Simulation summary

compound	space group	functional	bulk modulus B0 [GPa]
TiNi7BeGa3	P2/m	DFT (r2SCAN)	186
LiTiNbO5	Cmc21	DFT (r2SCAN)	136
PbSn3O8	C222	r2SCAN+rVV10	155
Mg3WO6	P21/c	r2SCAN+U	153